ruthenium monosilicide in Pm-3m, under uniaxial tension along [110], all other stress components relaxed by DFT (r2SCAN) (remark: past the first instability in r2SCAN) -> E_strain at tensile strain ε = 7.5% 51.9 meV atom⁻¹, E_strain at tensile strain ε = 10% 90.1 meV atom⁻¹, E_strain at tensile strain ε = 12.5% 135.6 meV atom⁻¹, E_strain at tensile strain ε = 15% 186.3 meV atom⁻¹, E_strain at tensile strain ε = 17.5% 240.6 meV atom⁻¹, E_strain at tensile strain ε = 20% 297.2 meV atom⁻¹
aluminum oxide in R-3c, corundum structure, uniaxial tension along [2-1-13], all other stress components relaxed by DFT (r2SCAN) -> E_strain at tensile strain ε = 10.6% 97.0 meV atom⁻¹, E_strain at tensile strain ε = 11.2% 105.3 meV atom⁻¹, E_strain at tensile strain ε = 12.5% 120.6 meV atom⁻¹
aluminum nitride in P6_3mc, wurtzite, uniaxial tension along [10-11], all other stress components relaxed by DFT (r2SCAN) -> E_strain at tensile strain ε = 15% 205.8 meV atom⁻¹, E_strain at tensile strain ε = 17.5% 270.6 meV atom⁻¹, E_strain at tensile strain ε = 20% 339.1 meV atom⁻¹, E_strain at tensile strain ε = 20.6% 356.9 meV atom⁻¹, E_strain at tensile strain ε = 21.2% 373.6 meV atom⁻¹, E_strain at tensile strain ε = 21.9% 390.5 meV atom⁻¹
Si3N4 in P63/m, β-Si3N4-type structure, in biaxial tension in (11-20), equal strains in the plane, free along its normal by DFT (r2SCAN) (remark: past the first instability in r2SCAN) -> energy relative to the unstrained crystal at 18% in-plane biaxial strain 766.8 meV atom⁻¹, energy relative to the unstrained crystal at 20% in-plane biaxial strain 905.9 meV atom⁻¹, energy relative to the unstrained crystal at 20.5% in-plane biaxial strain 941.1 meV atom⁻¹
carbon in Fd-3m, under negative hydrostatic pressure by DFT (r2SCAN) -> energy change ΔE from the unstrained state at 0.8% average linear strain 4.3 meV atom⁻¹, energy change ΔE from the unstrained state at 2% average linear strain 26.7 meV atom⁻¹, energy change ΔE from the unstrained state at 4% average linear strain 102.0 meV atom⁻¹, energy change ΔE from the unstrained state at 6% average linear strain 218.2 meV atom⁻¹, energy change ΔE from the unstrained state at 8% average linear strain 368.4 meV atom⁻¹, energy change ΔE from the unstrained state at 10% average linear strain 546.7 meV atom⁻¹
scandium trialuminide in Pm-3m, L1_2 structure, uniaxial tension along [111], all other stress components relaxed by DFT (r2SCAN) -> E_strain at tensile strain ε = 15% 156.2 meV atom⁻¹, E_strain at tensile strain ε = 17.5% 197.7 meV atom⁻¹, E_strain at tensile strain ε = 20% 239.6 meV atom⁻¹, E_strain at tensile strain ε = 22.5% 281.1 meV atom⁻¹, E_strain at tensile strain ε = 25% 322.1 meV atom⁻¹
niobium metal in Im-3m, under uniaxial tension along [100], all other stress components relaxed by DFT (r2SCAN) -> E_strain at tensile strain ε = 1% 0.9 meV atom⁻¹, E_strain at tensile strain ε = 2.5% 5.6 meV atom⁻¹, E_strain at tensile strain ε = 5% 21.2 meV atom⁻¹
silicon carbide in F-43m, under uniaxial tension along [111], all other stress components relaxed by DFT (r2SCAN) -> E_strain at tensile strain ε = 15% 299.9 meV atom⁻¹, E_strain at tensile strain ε = 17.5% 375.8 meV atom⁻¹
tungsten in Im-3m, shear plane (123), shear direction [-1-11], remaining stresses zero by DFT (r2SCAN) -> E_strain at shear strain γ = 1.4% 1.7 meV atom⁻¹, E_strain at shear strain γ = 3.5% 10.3 meV atom⁻¹, E_strain at shear strain γ = 7% 39.9 meV atom⁻¹, E_strain at shear strain γ = 10.5% 85.9 meV atom⁻¹, E_strain at shear strain γ = 14% 144.7 meV atom⁻¹, E_strain at shear strain γ = 17.5% 210.2 meV atom⁻¹
STO in Pm-3m, cubic perovskite structure, in tension along [100], other stresses relaxed by DFT (r2SCAN) (remark: in r2SCAN the structure is unstable, or nearly so, even before it's strained) -> E_strain at tensile strain ε = 1% 1.1 meV atom⁻¹, E_strain at tensile strain ε = 2.5% 6.4 meV atom⁻¹, E_strain at tensile strain ε = 5% 23.6 meV atom⁻¹, E_strain at tensile strain ε = 7.5% 48.8 meV atom⁻¹, E_strain at tensile strain ε = 10% 80.1 meV atom⁻¹, E_strain at tensile strain ε = 12.5% 115.8 meV atom⁻¹
indium(III) phosphide in F-43m, under uniaxial compression along [110], all other stress components relaxed by DFT (r2SCAN) -> energy increase ΔE over the unstrained state at 0.8% compressive strain 0.5 meV atom⁻¹, energy increase ΔE over the unstrained state at 2% compressive strain 3.0 meV atom⁻¹, energy increase ΔE over the unstrained state at 4% compressive strain 12.6 meV atom⁻¹, energy increase ΔE over the unstrained state at 6% compressive strain 29.3 meV atom⁻¹, energy increase ΔE over the unstrained state at 8% compressive strain 53.8 meV atom⁻¹, energy increase ΔE over the unstrained state at 10% compressive strain 87.0 meV atom⁻¹
AlAs in F-43m, in shear on (111) along [11-2], other stresses relaxed by DFT (r2SCAN) -> E_strain at shear strain γ = 21% 90.6 meV atom⁻¹, E_strain at shear strain γ = 24.5% 118.4 meV atom⁻¹, E_strain at shear strain γ = 28% 148.4 meV atom⁻¹, E_strain at shear strain γ = 31.5% 180.5 meV atom⁻¹, E_strain at shear strain γ = 35% 214.0 meV atom⁻¹, E_strain at shear strain γ = 38.5% 248.6 meV atom⁻¹
nickel monoaluminide in Pm-3m, (100) biaxial tension, equal in-plane strains, zero out-of-plane normal stress by DFT (r2SCAN) -> energy relative to the unstrained crystal at 0.8% in-plane biaxial strain 0.9 meV atom⁻¹, energy relative to the unstrained crystal at 2% in-plane biaxial strain 5.8 meV atom⁻¹, energy relative to the unstrained crystal at 4% in-plane biaxial strain 23.3 meV atom⁻¹, energy relative to the unstrained crystal at 6% in-plane biaxial strain 52.4 meV atom⁻¹
silicon in Fd-3m, ordered alloy formed by replacing 1 out of every 2 Si atoms with Ge, electrically neutral F-43m cell of SiGe, shear loading along [11-2] on (111), fully relaxed apart from the imposed shear by DFT (r2SCAN) -> E_strain at shear strain γ = 21% 127.0 meV atom⁻¹, E_strain at shear strain γ = 24.5% 163.0 meV atom⁻¹, E_strain at shear strain γ = 28% 199.9 meV atom⁻¹, E_strain at shear strain γ = 31.5% 238.6 meV atom⁻¹, E_strain at shear strain γ = 35% 277.8 meV atom⁻¹, E_strain at shear strain γ = 38.5% 314.7 meV atom⁻¹
titanium mononitride in Fm-3m, under uniaxial tension along [221], all other stress components relaxed by DFT (r2SCAN) (remark: past the first instability in r2SCAN) -> E_strain at tensile strain ε = 15% 247.6 meV atom⁻¹, E_strain at tensile strain ε = 17.5% 320.3 meV atom⁻¹, E_strain at tensile strain ε = 20% 396.0 meV atom⁻¹, E_strain at tensile strain ε = 22.5% 474.0 meV atom⁻¹, E_strain at tensile strain ε = 25% 553.6 meV atom⁻¹, E_strain at tensile strain ε = 27.5% 634.1 meV atom⁻¹
gallium(III) nitride in P6_3mc, wurtzite, uniaxial tension along [10-11], all other stress components relaxed by DFT (r2SCAN) -> E_strain at tensile strain ε = 15% 189.3 meV atom⁻¹, E_strain at tensile strain ε = 17.5% 248.2 meV atom⁻¹, E_strain at tensile strain ε = 18.8% 278.4 meV atom⁻¹
germanium in Fd-3m, shear plane (110), shear direction [1-10], remaining stresses zero by DFT (r2SCAN) -> E_strain at shear strain γ = 1.4% 0.6 meV atom⁻¹, E_strain at shear strain γ = 3.5% 3.5 meV atom⁻¹, E_strain at shear strain γ = 7% 14.2 meV atom⁻¹, E_strain at shear strain γ = 10.5% 31.7 meV atom⁻¹, E_strain at shear strain γ = 14% 55.2 meV atom⁻¹, E_strain at shear strain γ = 17.5% 84.0 meV atom⁻¹
molybdenum in Im-3m, one-dimensional strain normal to (110), laterally clamped by DFT (r2SCAN) (remark: past the first instability in r2SCAN) -> E_strain at tensile strain ε = 21% 590.0 meV atom⁻¹, E_strain at tensile strain ε = 24% 721.4 meV atom⁻¹, E_strain at tensile strain ε = 27% 856.1 meV atom⁻¹, E_strain at tensile strain ε = 30% 991.6 meV atom⁻¹, E_strain at tensile strain ε = 33% 1125.9 meV atom⁻¹, E_strain at tensile strain ε = 36% 1257.9 meV atom⁻¹
LiTaO3 in R3c, LiNbO3-type structure, in shear on (0001) along [2-1-10], other stresses relaxed by DFT (r2SCAN) -> E_strain at shear strain γ = 1.4% 0.6 meV atom⁻¹, E_strain at shear strain γ = 3.5% 3.9 meV atom⁻¹, E_strain at shear strain γ = 7% 15.3 meV atom⁻¹, E_strain at shear strain γ = 10.5% 32.6 meV atom⁻¹, E_strain at shear strain γ = 12.2% 42.8 meV atom⁻¹, E_strain at shear strain γ = 14% 53.4 meV atom⁻¹
tantalum metal in Im-3m, under uniaxial compression along [110], all other stress components relaxed by DFT (r2SCAN) -> energy increase ΔE over the unstrained state at 0.8% compressive strain 0.6 meV atom⁻¹, energy increase ΔE over the unstrained state at 2% compressive strain 4.1 meV atom⁻¹, energy increase ΔE over the unstrained state at 4% compressive strain 16.4 meV atom⁻¹, energy increase ΔE over the unstrained state at 6% compressive strain 35.9 meV atom⁻¹, energy increase ΔE over the unstrained state at 8% compressive strain 59.6 meV atom⁻¹, energy increase ΔE over the unstrained state at 10% compressive strain 88.1 meV atom⁻¹
silicon dioxide in P3_121, α-quartz phase, tensile loading in the [2-1-10] direction, remaining stresses relaxed to zero by DFT (r2SCAN) -> E_strain at tensile strain ε = 15% 88.8 meV atom⁻¹, E_strain at tensile strain ε = 17.5% 125.8 meV atom⁻¹, E_strain at tensile strain ε = 20% 169.4 meV atom⁻¹, E_strain at tensile strain ε = 22.5% 219.6 meV atom⁻¹, E_strain at tensile strain ε = 25% 276.0 meV atom⁻¹, E_strain at tensile strain ε = 27.5% 338.4 meV atom⁻¹
Ir in Fm-3m, in shear on (110) along [001], other stresses relaxed by DFT (r2SCAN) (remark: past the first instability in r2SCAN) -> E_strain at shear strain γ = 14% 224.9 meV atom⁻¹, E_strain at shear strain γ = 17.5% 335.1 meV atom⁻¹, E_strain at shear strain γ = 21% 452.7 meV atom⁻¹, E_strain at shear strain γ = 24.5% 572.5 meV atom⁻¹, E_strain at shear strain γ = 26.2% 630.9 meV atom⁻¹, E_strain at shear strain γ = 28% 684.3 meV atom⁻¹
iron in Im-3m, under uniaxial tension along [111], all other stress components relaxed by DFT (PBEsol) -> E_strain at tensile strain ε = 15% 139.9 meV atom⁻¹, E_strain at tensile strain ε = 17.5% 181.5 meV atom⁻¹, E_strain at tensile strain ε = 20% 226.4 meV atom⁻¹, E_strain at tensile strain ε = 22.5% 273.6 meV atom⁻¹
titanium disilicide in Fddd, C54, lattice parameters b < a < c, under purely uniaxial tensile stress in the [110] direction by DFT (r2SCAN) -> E_strain at tensile strain ε = 1% 1.3 meV atom⁻¹, E_strain at tensile strain ε = 2.5% 7.7 meV atom⁻¹, E_strain at tensile strain ε = 5% 29.0 meV atom⁻¹, E_strain at tensile strain ε = 7.5% 61.1 meV atom⁻¹, E_strain at tensile strain ε = 10% 101.2 meV atom⁻¹, E_strain at tensile strain ε = 12.5% 146.7 meV atom⁻¹